Simulation summary

r2SCAN-D4//ωB97X-D3(BJ) gives the gas-phase dissociation SiMe2(iPr) → SiMe(iPr) + CH3 (remark: not checked against measurements) a bond dissociation energy at 0 K of 2.81 eV.
HSE06 predicts that a substitutional fluorine impurity (F_O) in amorphous InGaZnO4 (Fermi energy at the conduction band edge, ½F2 and ½O2 reference states, O site formerly bound to Ga (1.82 Å), Zn (2.01 Å), In (2.11 Å)) (remark: a learned potential made the glass; not checked against measurements; one site in one model; the ion has left its site, so it's more like an interstitial near a neutral vacancy) has a formation energy (charge -1) of 0.09 eV.
PBEsol on r2SCAN geometries gives Ir on Ti's site in amorphous Ti35Al15N50 (mean over sites) (remark: not checked against measurements; a learned potential made the glass; some hops don't start from their lowest state; sites were chosen for an easy hop of the host's atom) a barrier to hop into a neighbouring Ti vacancy of 0.49 eV.
PBE0-D3(BJ) gives gaseous [Zn(OH)2]2 a dipole moment of 0.17 D, a HOMO energy of -7.89 eV, a calculated HOMO-LUMO gap of 6.50 eV, a zero-point energy of 142.0 kJ/mol, a standard entropy at 298 K of 420 J/(mol K) and a harmonic wavenumber of the strongest infrared band of 664 cm-1.
ωB97M-V//ωB97X-D3(BJ) gives the gas-phase dissociation Zr(MeCp)2(OMe)⁻ → Zr(MeCp)2⁻ + OCH3 (remark: not checked against measurements; more diffuse functions might bind the anion more) a dissociation energy at 0 K of 4.63 eV.
rev-vdW-DF2 predicts that NHN(ads) → N2(ads) + H(ads) on the Rh(211) surface (remark: the barrier may be far too high, as the path may not begin at the reactant's lowest pose) has a N-H distance in the transition state (breaking bond) of 1.21 Å, a magnitude of the transition state's imaginary frequency (rigid slab) of 656 cm-1, a net Bader charge on the adsorbate in the transition state of -0.39 e and a zero-point correction to the forward barrier of -0.21 eV.
HSE06 on r2SCAN geometries predicts that an O atom (bonded to 2 In and 1 Ga; 2.48 Å from the defect) at interstitial H (charge -1; as H on metal; nearest metals In at 1.8 Å, In at 2.1 Å, Zn at 2.5 Å, Ga at 2.5 Å and Zn at 3.2 Å) in amorphous multicomponent oxide with In, Ga and Zn cations in a mole ratio of 4:2:3 (remark: such values missed their lab check; a learned potential made the glass; usually not the lowest form at this charge) has a quadrupole coupling C_Q of ¹⁷O of 5.02 MHz.
B2GP-PLYP-D3(BJ)//ωB97X-D3(BJ) predicts that the gas-phase dissociation MoOBr → MoBr + O (remark: not checked against measurements) has a bond dissociation energy at 0 K of 6.34 eV.
r2SCAN gives Zn and Zr co-doped wurtzite GaN (8.33% and 8.33% of cation sites, respectively) (unstressed single-domain crystal, disorder represented by a single Ga40Zn4Zr4N48 quasirandom cell) (remark: not checked against measurements) an elastic constant C11 of 324 GPa, an elastic constant C12 of 134 GPa, an elastic constant C13 of 104 GPa, an elastic constant C33 of 331 GPa and an elastic constant C44 of 85 GPa.
r2SCAN+rVV10 on rescaled rev-vdW-DF2 geometries gives one I atom replacing one Si atom 2.5 Å under the Si-terminated (112) face of MoSi2 in its tetragonal form (remark: the same calculation in rev-vdW-DF2 missed its lab check on pure metals; metastable, as a structure with a displaced host atom lies lower) a substitution energy (I taken from gaseous HI minus ½ H2, Si returned to solid Si) of 4.25 eV and a segregation energy (from the like site 4.4 Å deep, negative if this site is favored) of 0.11 eV.
rev-vdW-DF2 gives solid Ni(C12H28NP2Te)2 (C12H28NP2Te has SMILES CC(C)P(N=P([Te-])(C(C)C)C(C)C)C(C)C) (P-1 molecular crystal with 1 formula unit in the primitive unit cell) a mean Ni-Te bond length of 2.494 Å, a mean Ni-P bond length of 2.245 Å, a shortest intermolecular H-H contact of 2.18 Å, a shortest intermolecular C-H contact of 2.84 Å and a shortest intermolecular C-C contact of 3.49 Å.
HSE06 on r2SCAN geometries gives an O atom (bonded to 3 In; 3.37 Å from the defect) at an O vacancy holding two H (charge +2; as one H on metal and a hydroxyl; the missing O was bonded to 2 In and 1 Ga; nearest metals Ga at 1.9 Å, In at 2.3 Å, In at 2.3 Å, Ga at 3.6 Å and In at 3.7 Å) in In-Ga-O in the amorphous phase (In:Ga at. ratio 1:1) (remark: such values missed their lab check; a learned potential made the glass) a quadrupole coupling C_Q of ¹⁷O of 5.78 MHz.
rev-vdW-DF2//r2SCAN+rVV10 predicts that the reaction O-H* + MoO2Cl2 → O-MoO2Cl* + HCl at a full inhibitor layer of acetylacetone (enol) (bound by Hacac + OH* → C5H7O2* + H2O; 3.3 per nm²) on OH-terminated amorphous HfO2 (6.7 OH nm⁻²) (surface cell area 1.19 nm²) (remark: not checked against measurements; from a constrained structure, not a true saddle; one patch of a glass that a learned potential made) has a transition-state energy (relative to the separated reactants) of 0.46 eV, an activation barrier (from the adsorbed state) of 1.02 eV and a shift of the transition-state energy by the inhibitor (inhibited less uninhibited surface, each at its best site) of 1.26 eV.
rev-vdW-DF2 predicts that the reaction MoHCp(CO)* → MoH(CO)* + (Cp)* on Mo(110) (remark: the barrier may be too low, as DFT didn't follow the whole path; a much lower path may exist) has a Mo-C distance in the transition state (breaking bond) of 2.94 Å, a magnitude of the transition state's imaginary frequency (rigid slab) of 9 cm-1, a net Bader charge on the adsorbate in the transition state of -1.97 e and a zero-point correction to the forward barrier of -0.12 eV.
r2SCAN+rVV10 gives the reaction O-H* + Ru(EtCp)2 → O-Ru(EtCp)* + EtCpH (Ru(EtCp)2 = bis(ethylcyclopentadienyl)ruthenium) at a full inhibitor layer of butanoic acid (bound by nPrCOOH + OH* → C4H7O2* + H2O; 3.4 per nm²), less one molecule per cell, on OH-terminated amorphous SiO2 (4.1 OH nm⁻²) (surface cell area 1.45 nm²) (remark: an unconfirmed saddle; one patch of a glass that a learned potential made; the slab has a lower form) a reacting H-C distance at the transition state of 1.36 Å, a reacting Ru-O distance at the transition state of 2.20 Å, a reacting O-H distance at the transition state of 1.24 Å, a reacting Ru-C distance at the transition state (shortest of 5) of 2.20 Å and a reacting Ru-C distance at the transition state (longest of 5) of 3.03 Å.
B3LYP-D4/C-PCM gives TS3 for Ge–Si bond cleavage in GeH(OH)2-SiH3 (SiGe cluster model) by aqueous OH⁻ (3 further explicit waters, etchant at 1 mol/L, associative path; at this point: H transfer) a Ge-Si distance (bond to the leaving group) of 4.242 Å and a magnitude of the imaginary frequency of 1086 cm-1.
harmonic transition-state theory on rev-vdW-DF2 gives the reaction SiCl2* → SiCl* + Cl* on Ni/Si-terminated NiSi(111) precovered with 3.5 Cl per nm² (supercell area of 1.16 nm²) (remark: this method missed its lab check on clean surfaces' barriers; the saddle has no imaginary mode on a rigid slab; the surface itself rearranges; the layer rearranges into a higher form than its reference, and a lower one may exist; any barrier to entering the layer is left out) a log10 of the reaction probability per collision from the gas (300 °C, if the layer doesn't block it) of 0.0.
HSE06 on r2SCAN+rVV10 geometries predicts that rock-salt GaN co-doped with 4.17 at.% Ca and 2.08 at.% Nb (cation basis) (fully relaxed, single Ga45Ca2NbN48 SQS) (remark: this method missed its lab check) has a calculated band gap (counting any defect levels) of 1.78 eV.
r2SCAN ΔSCF on HSE06 geometries gives an O atom (bonded to 2 Si at 1.62 to 1.63 Å with an angle of 129°; 3.4 Å from the defect's centre; 2.0 Å into the amorphous SiO2 from the interface) at a Si dangling bond (backed by three Si) with added F (charge 0; 0.6 Å into the Si from the interface) in a stack of nitrided SiO2 on Si(001) (remark: atoms' shifts narrowly missed their lab check; one small model of the interface) a core-level O 1s binding-energy shift (relative to the same atom without the defect) of -0.09 eV.
optB88-vdW//r2SCAN+rVV10 predicts that the reaction Hf(OiPr)4 → C12H27HfO4* + H* (by C-H scission; Hf(OiPr)4 = tetraisopropoxohafnium) at a full inhibitor layer of butanethiol (bound by BuSH → C4H9S* + ½ H2; 5.7 per nm²), less one molecule per cell, on clean Ru(0001) surface (surface cell area 1.57 nm²) (remark: not checked against measurements) has a reaction energy (from the separated reactants to the adsorbed products) of -0.34 eV.
PBE0-D3(BJ)//ωB97X-D3(BJ) gives gaseous SiH2(NHMe2) (name: (dimethylamine)dihydridosilicon) (remark: not checked against measurements) a vertical ionization energy of 7.23 eV and an adiabatic ionization energy of 6.62 eV.
ωB97X-D3(BJ) predicts that gaseous SF5⁻ (singlet, anion of: sulfur pentafluoride) has a Hirshfeld charge on the S atom of 0.34 e, a least positive Hirshfeld charge on one F atom of -0.29 e and a most positive Hirshfeld charge on one F atom of -0.16 e.
r2SCAN+rVV10//rev-vdW-DF2 predicts that the reaction Ta(NH3)Br2* → Ta(HBr)(NH2)Br* on N-terminated ε-TaN(10-11) (remark: this method puts whole depositions too far uphill) has a reaction energy (each species adsorbed separately) of 1.35 eV.
LDA predicts that a 5-layer stack of WS2 in AbA CaC AcA CbC BcB stacking (sites lettered from the bottom, anions in capitals) (remark: not checked against measurements) has a valence band maximum relative to the vacuum above of -5.330 eV and a conduction band minimum relative to the vacuum above of -4.392 eV.
PBEsol (partly with r2SCAN force constants) + T-matrix and Boltzmann transport predicts that Al at an interstitial site (Al_i) in α-GaN (q = +3, defect density 1×10²⁰ cm⁻³, without phonon-carrier scattering, orientational average) (remark: the same calculation in r2SCAN missed its lab check on dopants that give free carriers; the defect's scattering is probably a little low) has a lattice thermal conductivity at 300 K (free paths limited by boundaries to 20 nm) of 12.3 W/(m K), a lattice thermal conductivity at 300 K (free paths limited by boundaries to 100 nm) of 21.7 W/(m K) and a lattice thermal conductivity at 300 K (free paths limited by boundaries to 1000 nm) of 36.6 W/(m K).
PBEsol on r2SCAN+rVV10 geometries predicts that a slab model of the cubic ZrO2 (111) surface (Fm-3m, free-standing, 5 cation layers) (45 Å² surface cell, 2 H2O added to each of the top and bottom faces) (remark: not checked against measurements; the film left that phase as it relaxed, and what it became depends on the search) has an excess energy per surface area (mean of both faces, relative to the crystal and free H2O at 0 K) of 0.034 J/m² and an energy relative to the bulk monoclinic (P21/c) phase and free H2O at 0 K of 152.9 meV per cation.
ωB97M-V//ωB97X-D3(BJ) gives the reactant complex of the gas-phase oxidative addition Mo(CH2CHCH2)Cp(CO) + Si2H6 → Mo(CH2CHCH2)(SiH3)2Cp(CO) (singlet) (remark: not checked against measurements) an enthalpy at 298 K relative to the separated reactants of -118.6 kJ/mol.
r2SCAN-D4/SMD//B3LYP-D4 gives the aqueous GaCl2(H2O)-PH2 + HCl reaction (Ga–P cleavage, GaP cluster model) (route starting with metal binding of the new group, in 1 M pre-associated etchant with 3 extra explicit solvent waters) (remark: this method missed its lab check; includes the metal's uptake of water; the metal may hold too few waters) a Gibbs energy of the reactant complex relative to the separated reactants (25 °C) of 6.8 kJ/mol, a Gibbs energy of the first transition state relative to the separated reactants (H transfer, 25 °C) of 22.1 kJ/mol, a Gibbs energy of the first intermediate relative to the separated reactants (with the bond whole and no new group other than water on the metal, 25 °C) of 5.1 kJ/mol, a Gibbs energy of the second transition state relative to the separated reactants (Ga-Cl forms, 25 °C) of 17.5 kJ/mol, a Gibbs energy of the second intermediate relative to the separated reactants (with the bond whole and a new group other than water on the metal, 25 °C) of -14.3 kJ/mol and a Gibbs energy of the product complex relative to the separated reactants (25 °C) of -31.5 kJ/mol.
transition-state theory on optB88-vdW//r2SCAN+rVV10 gives the reaction Hf(NMe2)4 → Hf(NMe2)3* + NMe2* (Hf(NMe2)4 = tetrakis(dimethylamido)hafnium) at a full inhibitor layer of trimethoxy(propyl)silane (bound by Si(nPr)(OMe)3 → SiC6H15O3* + ½ H2; 1.8 per nm²) on clean Pt(111) surface (1.67 nm² supercell, gas pressure 10 Pa) (remark: not checked against measurements; an unconfirmed saddle; the product can fall back, so it assumes a further step that takes 1 s; with estimated vibrations) a log10 of the net rate per site in s⁻¹, ignoring competing reactions (150 °C) of -11.3, a log10 of the net rate per site in s⁻¹, ignoring competing reactions (250 °C) of -12.6 and a log10 of the net rate per site in s⁻¹, ignoring competing reactions (350 °C) of -13.5.
r2SCAN ΔSCF predicts that a random atom in amorphous In-Zn oxide (In:Zn = 2:1) (defect-free) (remark: not checked against measurements; a learned potential made the glass) has a core-level Zn 2p binding-energy shift (relative to its element's mean in the defect-free film, mean over 4 sites) of -0.35 eV, a core-level Zn 2p binding-energy shift (relative to its element's mean in the defect-free film, lowest of 4 sites) of -0.55 eV, a core-level Zn 2p binding-energy shift (relative to its element's mean in the defect-free film, highest of 4 sites) of -0.09 eV and a scatter (1σ) of the core-level Zn 2p binding-energy shift (over 4 sites) of 0.21 eV.
one-shot HSE06 on r2SCAN+rVV10 orbitals and geometries predicts that a free-standing θ-Al2O3(001) slab (C2/m) with 6 cation layers (indexed on a 11.8 × 2.9 × 5.6 Å cell, 2×1 cell, with 1 × (O replaced by 2 F) on each face per 34 Å² cell) (remark: not checked against measurements; the k-mesh can miss a band edge) has an electron affinity (from the bulk band edge, mean of both faces) of 2.86 eV.
PBEsol on HSE06 geometries gives the C–P complex (C_Si–P_Si) in β-Si3N4 in P63/m (charge 0, spin 1/2, about C1 symmetry, nucleus: C with 3 N at 1.44 to 1.46 Å, part of the defect and with the most spin) an isotropic ¹³C hyperfine coupling a of 124 MHz, an axial ¹³C hyperfine coupling b (A∥ = a + 2b) of 68.7 MHz and a net spin on the atom (in its Voronoi cell) of 0.569 electrons.